First-principles data

When In2GaAl2P5 (#8) is calculated with DFT (PBEsol), the unit-cell edge length a is 6.881 angstrom, the b lattice parameter is 3.984 angstrom, the lattice constant c is 16.41 angstrom, the calculated density is 3.787 g/cc, the avg. NN distance r_NN is 2.393 angstrom and the average distance between Ga and its 4 nearest neighbours is 2.394 angstrom. When O substituting for C (site 1 of 8) in Hf2Ta3Nb3C8 (Cm) (12.5% O) is calculated with DFT (PBE), the average DOS within approximately ±0.4 eV of the Fermi level is 0.308 states/eV per atom. We ran DFT (PBE) on the (11-20) surface of AuCuSn2 (P-6m2) (10.8 Å film) and found that its average DOS within approximately ±0.2 eV of the Fermi level is 0.423 states/eV per atom. We ran DFT (PBEsol) on the (0001) surface of InGaO3 (R-3) (18.8 Å film) and found that its EA is 4.6 eV.